First-principles data

We ran DFT-PBE on CsSe4Ti2 (No. 166) and found that its ΔH_f is -1.25 eV atom⁻¹.
When Cd2Mg6Sn (No. 189) is calculated with DFT (r2SCAN), the ΔH_f is -0.10 eV atom⁻¹.
We ran DFT (r2SCAN) on Hf3N6Si2 (No. 164) and found that its ΔH_f is -1.47 eV atom⁻¹.
We ran DFT (r2SCAN) on Cd3Cl16HgNa8 (No. 6) and found that its ΔH_f is -1.69 eV atom⁻¹.
We ran DFT-PBE on Lu2NiSi (No. 38) and found that its ΔH_f is -0.65 eV atom⁻¹.
We ran DFT-PBE on LaNi (Cmcm) and found that its ΔH_f is -0.32 eV atom⁻¹. Measurements on it find a formation enthalpy of -49.6 kJ/mol (298 K, high temperature calorimetry).
When spinel cadmium aluminum sulfide is calculated with DFT (r2SCAN), the ΔH_f is -1.14 eV atom⁻¹.
We ran r2SCAN+U on LiLa2FeO6 (C2/m) and found that its ΔH_f is -2.76 eV atom⁻¹.
We ran r2SCAN+rVV10 on ferroelectric sodium nitrite and found that its ΔH_f is -0.98 eV atom⁻¹. In the lab, it shows a formation enthalpy of -358.65 kJ/mol (298 K).
We ran DFT (r2SCAN) on ThPtZn (Pnma) and found that its ΔH_f is -0.98 eV atom⁻¹.
We ran optB86b-vdW on As4BaO6S (No. 191) and found that its ΔH_f is -1.49 eV atom⁻¹.
When BiBrCl5Tl (No. 12) is calculated with vdW-DF3-opt2, the ΔH_f is -0.87 eV atom⁻¹.
When CsO3Sb (No. 148) is calculated with vdW-DF3-opt2, the ΔH_f is -1.67 eV atom⁻¹.
When CaGeRh (No. 62) is calculated with DFT-PBEsol, the ΔH_f is -0.77 eV atom⁻¹.
When AgF4NbO (No. 5) is calculated with r2SCAN+rVV10, the ΔH_f is -2.69 eV atom⁻¹.
When H6KRbSi2 (No. 166) is calculated with DFT-PBE, the ΔH_f is -0.12 eV atom⁻¹.